First-principles data

- Al47PbSi16 (space group I4/mmm): PBEsol formation energy per atom 0.10 eV/atom
- (20-21)-oriented Mn2AlC surface (space group P6_3/mmc): r²SCAN γ_surf 1.78 J m⁻²
- Ba3In2O6 (space group R-3c): r²SCAN bulk elastic modulus 96 GPa
- K4IrCuSn9 (space group I4mm): r²SCAN+rVV10 formation energy per atom -0.19 eV/atom
- Ba2Sb2O7 (space group Imma): r²SCAN bulk elastic modulus 139 GPa
- ordered Hf0.5Zr0.5SeS (space group P3m1): r²SCAN+rVV10 G-modulus 25 GPa, Young's modulus 61 GPa
- La3B3N (space group P-1): PBEsol magnetic moment 0.00 μB per atom
- Co5Al4P2 (space group P-3m1), (0001) surface, slab: large: learned potential, on a structure that it relaxed and DFT didn't ML-potential ΔE_ads(COOH) on the ML-relaxed, not DFT-relaxed, structure 0.23 eV, ML-potential ΔE_ads(HCOO) on the ML-relaxed, not DFT-relaxed, structure -0.28 eV, MLIP adsorption energy difference (COOH minus HCOO) on an MLIP-relaxed structure without DFT relaxation 0.52 eV
- nickel(II) iodate (space group Pa-3): r²SCAN+U theoretical density 4.80 g/cc, ΔE vs. competing phases 29 meV per atom [experiment: Ni(IO3)2 (yellow): density = 5.02 g/cm³ (298 K)]
- MoGaAl (space group Cmcm), (010) surface: r²SCAN γ_surf 1.90 J m⁻²
- Y7Ni22 (space group Fm-3m): r²SCAN G-modulus 66 GPa, Young's modulus 168 GPa
- (0001)-oriented Zr2Ta3Hg2C4 surface (space group P-3m1): r²SCAN electron work function 4.44 eV
- Pd2P (space group Pa-3): r²SCAN theoretical band gap 0.00 eV
- Pt5Ga2Si8 (space group I4/m): r²SCAN mean atomic volume 16.1 A^3/atom
- barium germanate (space group Cmcm): r²SCAN theoretical density 4.68 g/cc, ΔE vs. competing phases -32 meV per atom, cohesive energy 5.39 eV/atom [experiment: BaGeO3 (hexagonal): density = 4.73 g/cm³]
- K3Y2(AsO4)3 (space group Ia-3d): HSE06 formation energy per atom -2.20 eV/atom